Calculated properties

| Crystal | Space group | System | Functional | Remark | Effective activation energy at 300 °C of diffusion by the Y vacancy, formation plus migration (in the basal plane) [eV] | Effective activation energy at 300 °C of diffusion by the divacancy, formation plus migration (in the basal plane) [eV] | Effective activation energy at 300 °C of diffusion by the Y interstitial, formation plus migration (in the basal plane) [eV] |
|---|---|---|---|---|---|---|---|
| Al3 Y1 | P63/mmc | Al excess of 0.2 at.% | RPBE + dilute-defect thermodynamics | the same calculation in r2SCAN missed its lab check on diffusion in compounds; a lower path may exist | 3.81 | 4.44 | 7.43 |